Calculated properties

crystal & case & method & remark & result \\
\hline
HfO2(-111) (monoclinic, hydroxylated, 2.3 terminal OH nm⁻² + 2.3 bridging OH nm⁻²) & N atom (in C4H13N2OSn; bonded to 2 C and Sn) of the adsorbed product of the step O-Sn(NMe2)3* + H2O → O-Sn(NMe2)2(OH)* + HNMe2 (earlier: Sn(NMe2)4 binds at O-H and loses NMe2 as HNMe2), surface concentration Γ = 0.76 nm⁻² & r2SCAN ΔSCF on r2SCAN+rVV10 geometries & its lab check passed, but had no case like this; the product may have lower forms & N 1s binding energy (referenced to the vacuum level of the adsorbate-free surface, calibrated to one measured line) 403.25 eV \\
α-cristobalite SiO2(101) with 4.9 single silanols per nm² & N atom (in CuH3N2; bonded to 2 H and N; donating an H bond to O) of the adsorbed product of the step O-Cu(hfac)* + N2H4 → O-Cu(NHNH2)* + Hhfac (earlier: Cu(hfac)2 binds at O-H and loses hfac as Hhfac), coverage 0.61 per nm² & PBEsol ΔSCF on r2SCAN+rVV10 geometries & its lab check passed, but had no case like this; the product may have lower forms & N 1s binding energy (referenced to the vacuum level of the adsorbate-free surface, calibrated to one measured line) 406.26 eV \\
clean GaN(10-10) & surface N atom (bonded to 3 Ga, and to S of the adsorbate; 0.1 Å above the adsorbate-free surface's top heavy atom) beside reacted SF6 (split into F3S (on N), F (on N) and 2 × F (on Ga)), surface concentration Γ = 1.01 nm⁻² & PBEsol ΔSCF on r2SCAN+rVV10 geometries & its lab check passed, but had no case like this; other products may be lower & N 1s binding energy (referenced to the vacuum level of the adsorbate-free surface, calibrated to one measured line) 402.65 eV; nitrogen 1s core-electron binding energy shift (ΔCEBE) from the same level in the substrate 0.57 eV \\